Computed values

Task: estimate the r²SCAN result for BaO12Ti6 in R-3.
Answer: mass per unit volume 4.58 g/cc and cohesive energy (E_coh) 6.68 eV/atom

Task: estimate the r2SCAN+U result for FeAuO3 in Pnma.
Answer: mass per unit volume 8.58 g/cc and ΔE vs. competing phases 96 meV per atom

Q: What does r2SCAN+U give for Al6BeCo2O12 in R-3m?
A: The mass per unit volume is 4.17 g/cc and the ΔE vs. competing phases is 8 meV per atom.

Task: estimate the r²SCAN result for Ir6O27Pb10 in R3m.
Answer: mass per unit volume 10.56 g/cc, ΔE vs. competing phases 19 meV per atom, cohesive energy (E_coh) 4.52 eV/atom and Fermi-level density of states 0.23 per eV per atom

Task: estimate the GGA-PBEsol result for Cu5Zr12N18 in P-62m.
Answer: mass per unit volume 5.93 g/cc, ΔE vs. competing phases 105 meV per atom and Fermi-level density of states 0.43 per eV per atom

Q: What does r2SCAN+U give for BaNiO2 in P3121?
A: The mass per unit volume is 5.69 g/cc and the ΔE vs. competing phases is 52 meV per atom.

Q: What does r2SCAN+rVV10 give for CuLiMg2Rb2SeTe3 in P1?
A: The mass per unit volume is 4.29 g/cc, the ΔE vs. competing phases is 25 meV per atom and the cohesive energy (E_coh) is 3.23 eV/atom.

Q: What does r²SCAN give for MnSiTe3 in Cc?
A: The mass per unit volume is 4.95 g/cc, the ΔE vs. competing phases is 64 meV per atom and the cohesive energy (E_coh) is 3.18 eV/atom.